DFT results

We ran r2SCAN+rVV10 on tetragonal P42/nmc Hf0.5Zr0.5O2 with Ba substituting 9.38% of the cation sites and charge-compensating vacancies on 4.69% of the O sites (no applied stress, one SQS realization with cell contents Zr15Hf14Ba3O61) (remark: the tetragonal cell is distorted, and is tetragonal only on average) and found that its crystallographic density is 7.929 g/cc and its effective infrared-active mode frequency is 254 1/cm. When hexagonal layered AlN with the atomic layers fixed flat (epitaxial constraint: wurtzite-phase (0001), biaxial strain +3%) is calculated with HSE06 on r2SCAN+rVV10 geometries (remark: this method missed its lab check), the calculated electronic band gap is 4.9 eV. We ran DD-PBE0 on HSE06 geometries on a vacancy–vacancy defect pair (Va_O–Va_Si) in α-quartz silicon dioxide (charge -1, spin 1/2, about C1 symmetry, nucleus: Si with 4 O at 1.59 to 1.65 Å, 1.59 Å from the atom with the most spin) and found that its Voronoi spin population of the atom is 0.002 electrons. When an unsupported (11-20) film with a thickness of 0.27 nm, made of hexagonal Ru (ruthenium metal) [#194] (number of atomic layers N = 2) is calculated with DFT-r2SCAN (remark: magnetic here, unlike the bulk, perhaps spuriously), the optimized spacing between layers 1 and 2, counted from the top surface is 1.002 angstrom.